DFT results

| Compound | Functional | Remark | Result |
|---|---|---|---|
| Os(0001) on HfO2(210) (polar orthorhombic hafnia structure) | r²SCAN+rVV10 with HSE06 band edges | - | Schottky barrier height for electrons 2.88 eV |
| monolayer MoS2 on a Sb (01-12) electrode | r²SCAN+rVV10 with HSE06 band edges | this method failed a lab check: a barrier's change between two contacts, against spectra | Schottky barrier height for electrons 0.307 eV; Schottky barrier height for holes 1.77 eV |
| Rh (001) in contact with Al2O3 (0001) (corundum structure) | r²SCAN+rVV10 with HSE06 band edges | - | Schottky barrier height for electrons 5.48 eV |
| ZrC/InAs (001) | r²SCAN with HSE06 band edges | this method failed a lab check: a barrier's change between two contacts on one III–V crystal; this method failed a lab check: a barrier's change between two nitrides or other such compounds on Si or Ge | Schottky barrier height for electrons -0.584 eV; Schottky barrier height for holes 0.834 eV |
| cubic Rh2P (100) contact on cubic BaO (100), coincidence cell 2 | r²SCAN+rVV10 with HSE06 band edges | this method failed a lab check: a barrier's change between two metals on one substrate | Schottky barrier height for electrons 0.841 eV; Schottky barrier height for holes 2.39 eV |
| cubic PtAl (100) contact on cubic RuGe (100) | r²SCAN+rVV10 with HSE06 band edges | this method failed a lab check: a barrier's change between two metals on one substrate | Schottky barrier height for electrons 0.322 eV; Schottky barrier height for holes 0.228 eV |
| orthorhombic Pd3S (110) contact on tetragonal BaSrTi2O6 (100) [perovskite (110)] | r²SCAN+rVV10 with HSE06 band edges | this method failed a lab check: a barrier's change between two metals on one substrate | Schottky barrier height for electrons 0.281 eV; Schottky barrier height for holes 3.02 eV |
| cubic LaNi2 (110) contact on orthorhombic Sr2SnS4 (100) | r²SCAN+rVV10 with HSE06 band edges | this method failed a lab check: a barrier's change between two metals on one substrate | Schottky barrier height for electrons 0.583 eV; Schottky barrier height for holes 3.00 eV |
| cubic LaBi (100) contact on cubic KBr (100), coincidence cell 2 | r²SCAN+rVV10 with HSE06 band edges | this method failed a lab check: a barrier's change between two metals on one substrate | Schottky barrier height for electrons 2.01 eV; Schottky barrier height for holes 3.50 eV |
| Pbcn Mo2C(010) on Pmc21 AlGaN2(010) [wurtzite (10-10)] | r²SCAN+rVV10 with HSE06 band edges | this method failed a lab check: a barrier's change between two metals on one substrate | Schottky barrier height for electrons 1.59 eV; Schottky barrier height for holes 2.79 eV |
| Pnma CoB(001) on Pnma GdGaO3(110) | r²SCAN+rVV10 with HSE06 band edges | this method failed a lab check: a barrier's change between two metals on one substrate; 4f levels left out | Schottky barrier height for electrons 2.92 eV; Schottky barrier height for holes 2.90 eV |
| I-4 Zr3Te(110) on Pnma YScO3(001) | r²SCAN+rVV10 with HSE06 band edges | this method failed a lab check: a barrier's change between two metals on one substrate | Schottky barrier height for electrons 1.84 eV; Schottky barrier height for holes 4.46 eV |